* Pt substituted for one Si atom 5.1 Å below the Si-terminated C49-TiSi2(021) surface, axes a < c < b: BEEF-vdW on rescaled rev-vdW-DF2 geometries (remark: the same calculation in rev-vdW-DF2 missed its lab check on pure metals; the real surface would probably be partly covered by its own adatoms) substitutional formation energy E_form (Pt supplied by solid platinum, Si removed to solid silicon) -0.17 eV